Computed values

With HISS + one-dimensional multiphonon theory with HSE06 coupling, we obtain for the vacancy–Ga complex (V_C–Ga_Si) in 4H-silicon carbide (Si_h–C_k site pair, total magnetization 0 μ_B (q = +1) and 1 μ_B (q = 0)) (remark: from an extrapolated curve; other routes probably dominate; such values missed their lab check badly, and real capture can be far faster) a direct nonradiative multiphonon electron capture cross section at T = 300 K, initial charge state +1 of 6e-19 cm².
With DD-r2SCAN + one-dimensional multiphonon theory with HSE06 coupling, we obtain for substitutional Na on the Hf site in monoclinic hafnia (total magnetic moment 2 μB for q = +1 and 1 μB for q = 0) (remark: the same atoms are lower as another defect; one vibration describes it poorly; the host also self-traps holes; from an extrapolated curve; near or past the s-wave limit, so it only shows fast capture; such values missed their lab check badly, and real capture can be far faster) a hole capture cross section by direct multiphonon emission at 300 K for the defect in charge state 0 of 3.6e-14 cm².
With HISS + one-dimensional multiphonon theory with HSE06 coupling, we obtain for Be on Ga's site in wurtzite GaN (space group P63mc) (net spin 1 μB at charge 0 and 0 μB at charge -1) (remark: this level is far from its measurements; from an extrapolated curve; other routes probably dominate; such values missed their lab check badly, and real capture can be far faster) a hole capture cross section by direct multiphonon emission at 300 K for the defect in charge state -1 of 6.4e-17 cm².
With r2SCAN + one-dimensional multiphonon theory with HSE06 coupling, we obtain for substitutional Pd on the Si site in β-silicon nitride (total magnetic moment 2 μB for q = 0 and 3 μB for q = -1) (remark: the spin is unsure; a lower electronic state was found; other routes probably dominate; such values missed their lab check badly, and real capture can be far faster) a hole capture cross section by direct multiphonon emission at 300 K for the defect in charge state -1 of 1.3e-15 cm².
Calculations on the Ni–B complex (Ni_i–B_Si) in Si (silicon) (total magnetic moment 1 μB for q = 0 and 0 μB for q = -1) with DD-r2SCAN + one-dimensional multiphonon theory with HSE06 coupling (remark: from an extrapolated curve; other routes probably dominate; such values missed their lab check badly, and real capture can be far faster) yield a hole capture cross section by direct multiphonon emission at 300 K for the defect in charge state -1 of 4e-15 cm².
With DD-r2SCAN + one-dimensional multiphonon theory with HSE06 coupling, we obtain for substitutional Li on the Zn site in InGaZnO4 (IGZO) (space group P2/m) (no cation disorder, net spin moment per supercell 2 μB in charge state +1 and 1 μB in charge state 0) (remark: from an extrapolated curve; such values missed their lab check badly, and real capture can be far faster) a hole capture cross section by direct multiphonon emission at 300 K for the defect in charge state 0 of 1.3e-14 cm².
Calculations on Zn on Si's site in α-quartz SiO2 (space group P3221) (net spin 1 μB at charge +1 and 0 μB at charge 0, in a metastable form at charge +1) with HSE06 + one-dimensional multiphonon theory (remark: it has rearranged away from the named sites; the same atoms are lower as another defect; one vibration describes it poorly; other routes probably dominate; such values missed their lab check badly, and real capture can be far faster) yield a hole capture cross section by direct multiphonon emission at 300 K for the defect in charge state 0 of 1.9e-15 cm², a hole capture cross section by direct multiphonon emission at 150 K for the defect in charge state 0 of 2.9e-15 cm², a hole capture cross section by direct multiphonon emission at 450 K for the defect in charge state 0 of 1.4e-15 cm², a nonradiative hole capture coefficient at 300 K, direct multiphonon emission, for a centre initially in charge state 0 of 1.1e-08 cm³/s and a thermal activation energy of σ_p near 300 K, hole capture by the defect in charge state 0 of -0.02 eV.